formula	symmetry	case	method	remark	result	measured
BaMg₂AuAg (100)	I4mm	6.7 Å thin film	mBEEF	doubtful: it includes the strain energy of another functional's geometry	surface energy per unit area 0.68 J m-2	-
TaNb₃Cr₃	P6mm	-	PET-OMat-S (machine-learned potential)	-	GH 77.21 GPa; Young's modulus E in the Hill approximation 206.5 GPa; highest Γ-point phonon frequency of the simulation cell 311.3 cm-1; mixing enthalpy with respect to P6/mmm Ta₄Cr₃ and P6/mmm Nb₄Cr₃ 2.679 meV atom⁻¹; Voigt-Reuss-Hill Poisson ratio ν_VRH 0.337; longitudinal wave velocity of the polycrystalline aggregate 5.798 km s⁻¹	-
RuAl₈	I4/mmm	-	DFT-PBEsol	-	D(E) averaged from about 0.2 eV below to about 0.2 eV above EF 0.431 states/eV per atom	-
LaIrAs₂ (112̄0)	R3̄m	6.1 Å thin film	hybrid DFT (HSE06)	-	WF 3.66 eV	-
Fe₃Al₂Si₃	P1̄	Mo replacing Al (Mo(Al)) (13-fold site), substituted fraction x = 1/8	DFT-PBEsol	doubtful	calculated gap between the highest occupied and lowest unoccupied levels 0.000 eV	-
AcLaS₄	-	(010) film, approximately 8 Å thick, indexed in the ordered unit cell, with Y on the outermost Ac sites	DFT-PBEsol	-	average nearest-neighbor distance ⟨dNN⟩ 2.517 Å; vertical distance between the top and bottom atoms 5.155 Å; substituent–host nearest-neighbor distance in the film 2.605 Å	-
Mo₁₅SiSb₁₁	Cm	-	MS-PBEl	-	D(E) averaged from about 0.4 eV below to about 0.4 eV above EF 0.560 states/eV per atom	-
Zr₂Zn₃ (100)	Fdd2	6.9 Å thin film	DFT (r2SCAN)	-	average nearest-neighbor distance ⟨dNN⟩ 2.644 Å; distance between the top and bottom atomic planes of the slab 5.819 Å; shortest interatomic distance d_min 2.463 Å	-
SrIr₂O₆	P3̄1m	-	PBEsol+SOC	-	largest local spin magnetic moment μ_spin 0.004 μ_B	-
CrAl	Fd3̄m	neutral Cr vacancy defect (Vac(Cr)), 32-atom supercell	mBJ	doubtful: the moment doesn't fit the electron count, so bands are partly filled on this k-mesh	total magnetic moment per cell 4.35 μ_B; largest local spin magnetic moment μ_spin 2.191 μ_B	-
hexagonal BaTiO₃	-	Ru replacing Ti (Ru(Ti)) (site 1 of 2), substituted fraction x = 1/6	N12-SX	doubtful	calculated widest band gap in the vicinity of the Fermi level 1.120 eV	BaTiO3 (P4mm): band gap 3.3 eV (n-type)
Ti₂ZrMoC₄	R3m	neutral C vacancy defect (Vac(C)) (next to 3 Mo and 3 Ti), 32-atom supercell	HISS	doubtful: the average over energy may be far from the value at the Fermi level itself, and can even change the other way	D(E) averaged from about 0.4 eV below to about 0.4 eV above EF 0.200 states/eV per atom	-